Calculated properties

crystal	space group	system	functional	remark	ionization energy [eV]
Pb3CdTe4	R-3m	(11-20) surface, 4.5 Å film	DFT-PBEsol	-	4.93
Sr2GaNbO6	I4/m	(100) surface, 11.1 Å film	DFT-r2SCAN	-	6.09
monoclinic Hf$_5$SSe$_8$Te	Cm, monoclinic	atomically thin sheet, 2 layers	vdW-DF2	-	5.73
tetragonal Ag$_2$HgSiSe$_4$(100)	I-42m, tetragonal	11.7 Å film	DFT-r2SCAN	-	6.08
monoclinic PbMnBr$_4$	P2/m, monoclinic	atomically thin sheet, 3 layers	HLE16	-	8.52
trigonal RbK2I3 (11-20) surface	P-3m1, No. 164	slab thickness = 12.6 Å	DFT-PBEsol	-	5.30
monoclinic Bi$_2$InS$_4$I(010)	C2/m, monoclinic	7.9 Å film	DFT-r2SCAN	-	6.37
rhombohedral CdZn$_4$S$_2$Te$_3$(11-20)	R3m, rhombohedral	4.2 Å film	HISS+SOC	-	6.42
trigonal CsPbTlCl$_6$(11-20)	P312, trigonal	3.6 Å film	DFT-r2SCAN	-	7.08
orthorhombic MgZn$_4$Se$_4$Te(010)	Imm2, orthorhombic	8.2 Å film	DFT-HSE06	-	6.00
monoclinic Sc$_2$InN$_3$(010)	C2/c, monoclinic	9.6 Å film	DFT-HSE06	-	4.71
ScNbCo2Sb2	Pmn21	(010) surface, 8.4 Å film	SOGGA	-	4.33
orthorhombic Zr$_2$SSe$_3$	Pmn2$_1$, orthorhombic	atomically thin sheet, 2 layers	rev-vdW-DF2	-	5.93
SrHOI	Pnma	(010) surface, 10.5 Å film	DFT-HSE06	-	5.88
trigonal MgBe$_2$N$_2$(10-11)	P-3m1, trigonal	9.1 Å film	DFT-r2SCAN	-	4.16
Pb4SnSe2Te3	I4mm	(100) surface, 6.7 Å film	DFT-PBEsol	-	4.22
alpha-cristobalite GeO$_2$(001)	-	5.4 Å film	DFT-HSE06	-	9.22
monoclinic Ga$_5$P$_2$As$_2$Sb(100)	C2, monoclinic	8.9 Å film	PBEsol+D3(BJ)	-	4.60
tetragonal NaAgIn$_2$Te$_4$(100)	I-42m, tetragonal	9.6 Å film	r2SCAN+rVV10	-	4.87
orthorhombic Ca$_2$PtO$_4$(100)	Pbam, orthorhombic	8.6 Å film	DFT-r2SCAN	-	4.32
CdSe	-	(10-10) surface slab, about 11 Å thick	DFT-PBEsol	-	5.69
Cd2SeTe	Pmc21	(010) surface, 7.7 Å film	DFT-r2SCAN	-	5.52
orthorhombic Zn$_2$TaN$_3$(100)	Cmc2$_1$, orthorhombic	9.7 Å film	HISS	-	6.66
Al$_2$Si$_2$O$_7$	-	(010) surface slab, about 12 Å thick (on the ordered crystal's own axes), with In for the outermost Al	DFT-r2SCAN	-	6.36
monoclinic Pb$_5$SnS$_6$(010)	C2/m, monoclinic	18.7 Å film	DFT (LDA)	doubtful: the k-points may have missed a band edge, or a crossing of bands	4.31
ScSeS	C2/m	(001) surface, 20.2 Å film	WC	-	5.02
CuNbO3	P-1	(010) surface, 18.0 Å film	DFT-r2SCAN	-	5.24
GeAs2	-	neutral As vacancy (site 4 of 4) in a sheet, 48-atom cell	DFT-r2SCAN	-	5.36
orthorhombic Sr$_2$PtH$_6$(110)	Cmce, orthorhombic	10.3 Å film	DFT-HSE06	-	4.45
MgZrN2	I41/amd	(110) surface, 14.1 Å film	HISS	-	4.72
Hg3SSe2	Cmc21	(100) surface, 19.2 Å film	rev-vdW-DF2	-	5.46
rhombohedral CdIn$_4$As$_4$Se(11-20)	R3m, rhombohedral	4.3 Å film	DFT-r2SCAN	-	5.39